second intermediate in the aqueous cleavage of the Si-P bond of SiH2(OH)-PH2 (a cluster model of phosphorus-doped silicon) by water (helped by H3PO4), 3 further explicit waters, etchant at 1 mol/L, associative path; at this point: adduct by B3LYP-D4/C-PCM → silicon–phosphorus separation along the bond to the leaving group 2.565 Å